Calculated properties

low-density amorphous structure of InGaZnO$_{4}$ at 5.53 grams per cubic centimetre, Zn atom (bonded to 5 O; to 4 O without the defect; 3.99 Å from the defect) at an O vacancy (charge 0; the missing O was bonded to 3 In and 1 Ga; nearest metals In at 2.2 Å, Ga at 2.2 Å, In at 2.4 Å, In at 2.8 Å and In at 3.0 Å) | LAK on r²SCAN geometries (remark: such values missed their lab check; a learned potential made the glass) | C_Q (e²qQ/h) of ⁶⁷Zn 21.0 MHz
In-Zn-O in the amorphous phase (In:Zn at. ratio 1:3), Zn atom (bonded to 4 O; 3.50 Å from the defect) at an O vacancy (charge 0; the missing O was bonded to 2 In and 2 Zn; nearest metals Zn at 1.6 Å, Zn at 1.8 Å, In at 1.9 Å, In at 2.8 Å and Zn at 2.9 Å) | r2SCAN meta-GGA (remark: such values missed their lab check; a learned potential made the glass) | C_Q (e²qQ/h) of ⁶⁷Zn 22.7 MHz | quadrupole asymmetry parameter η 0.48
amorphous 1:3:6 indium-gallium-zinc oxide, Zn atom (bonded to 4 O at 1.93 to 2.09 Å), non-defective cell, melt-quench realization 1 | HSE06 on r²SCAN geometries (remark: such values missed their lab check; a learned potential made the glass) | C_Q (e²qQ/h) of ⁶⁷Zn 20.4 MHz
amorphous In-Ga-Zn oxide (In:Ga:Zn = 1:1:2), Zn atom (bonded to 4 O and 1 H; to 4 O without the defect; 1.87 Å from the defect) at an O vacancy holding one H (charge -1; as H on metal; the missing O was bonded to 1 Ga and 2 Zn; nearest metals Zn at 1.6 Å, Zn at 1.9 Å, Ga at 2.0 Å, Zn at 2.9 Å and Ga at 3.3 Å) | LAK on r²SCAN geometries (remark: such values missed their lab check; a learned potential made the glass; it may ionize in a larger cell; metals trap two of the electrons, and in HSE06 such forms are almost never as stable as charge +1) | C_Q (e²qQ/h) of ⁶⁷Zn 28.6 MHz
amorphous 3:1:2 indium-gallium-zinc oxide, Zn atom (bonded to 4 O at 1.92 to 2.12 Å), non-defective cell, melt-quench realization 7 | r2SCAN meta-GGA (remark: such values missed their lab check; a learned potential made the glass) | C_Q (e²qQ/h) of ⁶⁷Zn -27.7 MHz | quadrupole asymmetry parameter η 0.16
amorphous 1:1:4 indium-gallium-zinc oxide, Zn atom (bonded to 4 O; 2.73 Å from the defect) at interstitial H (charge +1; as a hydroxyl; nearest metals Zn at 2.5 Å, Zn at 2.5 Å, Zn at 2.6 Å, Zn at 2.7 Å and Ga at 3.2 Å) | LAK on r²SCAN geometries (remark: such values missed their lab check; a learned potential made the glass) | C_Q (e²qQ/h) of ⁶⁷Zn -21.1 MHz
amorphous In-Ga-Zn oxide (In:Ga:Zn = 3:1:1), Zn atom (bonded to 4 O; 3.79 Å from the defect) at interstitial H (charge -1; as H on metal; nearest metals In at 1.9 Å, In at 2.0 Å, In at 2.7 Å, Zn at 2.9 Å and In at 3.2 Å) | HSE06 on r²SCAN geometries (remark: such values missed their lab check; a learned potential made the glass; usually not the lowest form at this charge; includes a lasting rearrangement of the glass) | C_Q (e²qQ/h) of ⁶⁷Zn 21.8 MHz
amorphous 2:1:1 indium-gallium-zinc oxide, Zn atom (neighbours O at 1.95, 2.03 and 2.05 Å; H at 1.65 Å; nearest metal Zn at 2.97 Å; 1.65 Å from the defect) at an O vacancy holding one H (charge +1; as H on metal; the missing O was bonded to 1 In, 1 Ga and 1 Zn; nearest metals Zn at 1.7 Å, In at 2.1 Å, Ga at 2.5 Å, Ga at 3.0 Å and Zn at 3.6 Å) | r2SCAN meta-GGA (remark: such values missed their lab check; a learned potential made the glass; includes a lasting rearrangement of the glass) | C_Q (e²qQ/h) of ⁶⁷Zn 19.8 MHz | quadrupole asymmetry parameter η 0.26